{"compound": "rhombohedral Ni9Y2La", "space_group": "No. 166", "method": "r²SCAN", "site-projected magnetic moment of La [μB]": -0.05, "site-projected magnetic moment of Y [μB]": -0.05}
{"compound": "C32H26CrN6S8", "space_group": "P-1", "method": "r2SCAN+rVV10", "site-projected magnetic moment of Cr [μB]": 2.25}
{"compound": "cubic InRhSr6Ba2", "space_group": "No. 225", "method": "r²SCAN", "site-projected magnetic moment of Ba [μB]": 0.12, "site-projected magnetic moment of Rh [μB]": 0.25, "site-projected magnetic moment of In [μB]": -0.33}
{"compound": "La2CoAgGa", "space_group": "P21/m", "method": "r²SCAN", "site-projected magnetic moment of Co [μB]": 1.35}
{"compound": "orthorhombic C12H12CoN10O2", "space_group": "No. 41", "method": "r2SCAN+rVV10", "site-projected magnetic moment of Co [μB]": 2.57}
{"compound": "rhombohedral NiFe8Nb3", "space_group": "No. 160", "method": "r²SCAN", "site-projected magnetic moment of Ni [μB]": 0.60}
{"compound": "ScNiRuSn", "space_group": "F-43m", "method": "r²SCAN", "site-projected magnetic moment of Ni [μB]": 0.57, "site-projected magnetic moment of Ru [μB]": 0.47}
{"compound": "monoclinic RaAmP2O8", "space_group": "No. 15", "method": "r²SCAN", "site-projected magnetic moment of Am [μB]": 4.81}
{"compound": "orthorhombic CrAlNaF6", "space_group": "No. 74", "method": "r2SCAN+U", "site-projected magnetic moment of Cr [μB]": 3.11}
{"compound": "spinel Cr2CuSe4", "measured": "ordered moment 2.8079 μB (spinel, for Cr, 4.2 K, B site)", "method": "r²SCAN", "site-projected magnetic moment of Cu [μB]": -0.16, "site-projected magnetic moment of Cr [μB]": 2.86, "site-projected magnetic moment of Se [μB]": -0.16}
{"compound": "Ca2CrF6", "space_group": "P42/mnm", "method": "r2SCAN+U", "site-projected magnetic moment of Cr [μB]": 3.17}
{"compound": "Ca13Zn2", "space_group": "P-1", "method": "r²SCAN", "site-projected magnetic moment of Zn [μB]": -0.07}
{"compound": "trigonal Fe2YBa3O8", "space_group": "No. 164", "method": "r2SCAN+U", "site-projected magnetic moment of Y [μB]": 0.03, "site-projected magnetic moment of Fe [μB]": 3.47}
{"compound": "tetragonal Rh2Ni3", "space_group": "No. 139", "method": "r²SCAN", "site-projected magnetic moment of Rh [μB]": 0.93}
{"compound": "LiCm(CO3)2", "space_group": "C2/c", "method": "r²SCAN", "site-projected magnetic moment of curium [μB]": 6.54}
{"compound": "rhombohedral Zn8Zr3Sc", "space_group": "No. 160", "method": "r²SCAN", "site-projected magnetic moment of Sc [μB]": 0.50}